Calculated properties

Cs2CaCdBi2 (space group P-4m2); r²SCAN+rVV10; quadrupole coupling size (Ca): 0.253 MHz; highest NQR line (Ca): 0.054 MHz; field gradient Vzz (Cd): 3.46 ×10²¹ V/m²; field gradient's asymmetry (Cd): 0.00; field gradient Vzz (Bi): -58.5 ×10²¹ V/m²; field gradient's asymmetry (Bi): 0.66
SrZnSnF6 (space group P312); DFT (r2SCAN); quadrupole coupling size (Zn): 1.11 MHz; highest NQR line (Zn): 0.334 MHz; field gradient Vzz (Sn): 0.39 ×10²¹ V/m²; field gradient's asymmetry (Sn): 0.00; field gradient Vzz (F): 6.76 ×10²¹ V/m²; field gradient's asymmetry (F): 0.51
LiGe3SbTe5 (space group R3m); r²SCAN+rVV10; quadrupole coupling size (Sb): 42.7 MHz; highest NQR line (Sb): 12.8 MHz
Ti8VGa2 (space group Immm); DFT (r2SCAN); quadrupole coupling size (Ga): 10.3 MHz; highest NQR line (Ga): 5.64 MHz
BaLaAu2 (space group Pmn21); DFT (r2SCAN); quadrupole coupling size (La): 46.6 MHz; highest NQR line (La): 9.98 MHz
BiCrUO6 (space group P-31c); r²SCAN+U; quadrupole coupling size (Cr): 2.11 MHz; highest NQR line (Cr): 1.05 MHz; field gradient Vzz (O): -4.12 ×10²¹ V/m²; field gradient's asymmetry (O): 0.78; quadrupole coupling size (O): 2.55 MHz; highest NQR line (O): 0.700 MHz
CuIn4SbS8 (space group R3m); DFT (r2SCAN); quadrupole coupling size (Sb): 41.3 MHz; highest NQR line (Sb): 12.4 MHz
C12H17ClN4O (space group P-1); r²SCAN+rVV10; quadrupole coupling size (Cl): 68.3 MHz; highest NQR line (Cl): 34.4 MHz
SrPt2Al2 (space group I4/mmm); DFT (r2SCAN); quadrupole coupling size (Al): 1.22 MHz; highest NQR line (Al): 0.365 MHz
ZnMnO3 (space group C2/m); r²SCAN+U; quadrupole coupling size (Mn): 5.14 MHz; highest NQR line (Mn): 1.44 MHz
GdCrF6 (space group R-3); r²SCAN+U; quadrupole coupling size (Cr): 0.648 MHz; highest NQR line (Cr): 0.324 MHz; field gradient Vzz (F): 8.82 ×10²¹ V/m²; field gradient's asymmetry (F): 0.12
SrZnGe (space group P-6m2); DFT (r2SCAN); quadrupole coupling size (Zn): 26.5 MHz; highest NQR line (Zn): 7.94 MHz; field gradient Vzz (Ge): -1.24 ×10²¹ V/m²; field gradient's asymmetry (Ge): 0.00; quadrupole coupling size (Ge): 5.89 MHz; highest NQR line (Ge): 0.981 MHz
NiAlAtO6 (space group P42nm); r²SCAN+U; quadrupole coupling size (Al): 2.57 MHz; highest NQR line (Al): 0.770 MHz; field gradient Vzz (At): 7.00 ×10²¹ V/m²; field gradient's asymmetry (At): 0.67
La2Pd6Sn (space group P-3m1); DFT (r2SCAN); quadrupole coupling size (Pd): 158 MHz; highest NQR line (Pd): 43.3 MHz; field gradient Vzz (Sn): -10.0 ×10²¹ V/m²; field gradient's asymmetry (Sn): 0.00
Gd2CuPo2O6(SO4)2 (space group P-1); r²SCAN+U; quadrupole coupling size (Cu): 78.2 MHz; highest NQR line (Cu): 39.1 MHz; field gradient Vzz (Po): -73.9 ×10²¹ V/m²; field gradient's asymmetry (Po): 0.39; field gradient Vzz (S): -1.16 ×10²¹ V/m²; field gradient's asymmetry (S): 0.39
BaYZn3GaO7 (space group P63mc); DFT (r2SCAN); quadrupole coupling size (Ga): 8.70 MHz; highest NQR line (Ga): 4.35 MHz